Task: estimate the r²SCAN+rVV10 result for CaLa2SnO (P4/mmm) (remark: metallic, and in good metals electrons carry most of the heat).
Answer: Pugh's ductility index (B/G) 2.02, longitudinal speed of sound 4.37 km s⁻¹, shear wave velocity 2.39 km s⁻¹, mean sound velocity v_m 2.66 km s⁻¹, Debye temperature θ_D 272 K and minimum phonon thermal conductivity 0.60 W/m-K

Q: What does r2SCAN meta-GGA give for Cr5Si (Cmmm)?
A: The Pugh's ductility index (B/G) is 1.01.

Task: estimate the r²SCAN+rVV10 result for rhombohedral lanthanum yttrium selenide La3Y2Se6 (#166).
Answer: Pugh's ductility index (B/G) 2.16, longitudinal speed of sound 3.49 km s⁻¹, shear wave velocity 1.87 km s⁻¹ and mean sound velocity v_m 2.09 km s⁻¹

Q: What does r2SCAN meta-GGA give for Sr2MgPd4Sb3 (P-4m2)?
A: The Pugh's ductility index (B/G) is 3.90.

Task: estimate the r2SCAN meta-GGA result for HfRuRhSn (I-4m2) (remark: metallic, and in good metals electrons carry most of the heat).
Answer: Pugh's ductility index (B/G) 2.10, longitudinal speed of sound 5.18 km s⁻¹, shear wave velocity 2.79 km s⁻¹, mean sound velocity v_m 3.12 km s⁻¹, Debye temperature θ_D 364 K and minimum phonon thermal conductivity 0.92 W/m-K

Q: What does r2SCAN meta-GGA give for tetragonal YHfSn intermetallic (#129) (remark: metallic, and in good metals electrons carry most of the heat)?
A: The Pugh's ductility index (B/G) is 1.94, the longitudinal speed of sound is 4.09 km s⁻¹, the shear wave velocity is 2.26 km s⁻¹, the mean sound velocity v_m is 2.52 km s⁻¹, the Debye temperature θ_D is 254 K and the minimum phonon thermal conductivity is 0.55 W/m-K.

Q: What does r²SCAN+U give for trigonal MgMnSbO6 (#163)?
A: The Pugh's ductility index (B/G) is 4.07 and the shear wave velocity is 2.58 km s⁻¹.

Task: estimate the r2SCAN meta-GGA result for tetragonal yttrium nickel gallium germanide Y2Ni3GaGe4 (#115).
Answer: Pugh's ductility index (B/G) 3.42